First-principles data

## calcium gallate (Ama2, orthorhombic)
r2SCAN + SOC results
valence-band spin splitting Δv: 0.00 meV
magnitude of the conduction-band spin splitting: 0.00 meV

## Ge2 S5 Sr2 (P2_1/c, monoclinic)
r2SCAN + SOC results
valence-band spin splitting Δv: 0.00 meV
k-linear spin-splitting coefficient of the valence band: 0.00 eV Å
magnitude of the conduction-band spin splitting: 0.00 meV
spin-splitting parameter α of the conduction band: 0.00 eV Å